Simulation summary

the AlScYLaO6(112) surface (P21, monoclinic) was studied in r2SCAN meta-GGA, where its surface energy equals 1.40 J/m2.
Sr3Si/a-HfO2 was studied in r2SCAN meta-GGA (remark: a learned potential made the glass), where its work function of the parted electrode equals 2.70 eV.
NbRh3(100)/BaMoO4(001) was studied in r2SCAN+rVV10 (remark: this method failed a lab check: work of separation), where its work of separation equals 1.82 J/m².
Within r2SCAN+rVV10, Pm-3m KZnF3(100) on Pnma SrHfO3(010) is found to have a work of separation of 2.33 J/m², a shortest distance across of 1.92 Å and an interface dipole of 1.36 eV.
MgAg(110)/CdF2(111) was studied in r2SCAN+rVV10, where its shortest distance across equals 1.93 Å and its interface dipole equals -0.407 eV.
ML PdSe2 supported on ZrN(100) was studied in r2SCAN+rVV10 with HSE06 band edges (remark: the sheet didn't stay whole; this method failed a lab check: a barrier's change between two contacts, against spectra), where its electron barrier equals 1.01 eV and its hole barrier equals 1.24 eV.
Within r2SCAN+rVV10, WN(10-10)/Cu2HgSiTe4(001) (remark: this method failed a lab check: work of separation) is found to have a work of separation of 0.582 J/m².
Within r2SCAN meta-GGA, the (103) surface of TaW4 (C2/m) is found to have a work function of 4.79 eV.
Within r2SCAN with hybrid band edges, a-Al0.9Si0.1O0.34N0.8 deposited on 4H-SiC (remark: a learned potential made the glass) is found to have a hole barrier of 0.970 eV.
SrTiO3(100) with a CuAu3(100) overlayer was studied in r2SCAN+rVV10 with HSE06 band edges (remark: this method failed a lab check: a barrier's change between two metals on one substrate), where its electron barrier equals 0.224 eV and its hole barrier equals 3.11 eV.
Within a dielectric-dependent hybrid + spin-orbit coupling, PbTiO3/CaSnO3 on LaAl0.25Sc0.75O3(001) is found to have a hole barrier from the first layer into the second of 1.87 eV, a computed first layer's gap of 2.37 eV and a computed second layer's gap of 4.84 eV.
Within r2SCAN+rVV10 with HSE06 band edges, the TiO2(110) [P42/mnm]/InVO4(010) heterojunction is found to have a valence offset (film less substrate) of 3.02 eV and a conduction offset (film less substrate) of 1.75 eV.